DFT results

DFT-LDA gives Pb4Al2TaNbO12 (I4/mmm) (remark: doubtful: it includes the strain energy of another functional's geometry) a ΔH_mix relative to Pb2AlTaO6 (P4/mmm) and Pb2AlNbO6 (P4/mmm) of 0.108 meV per atom.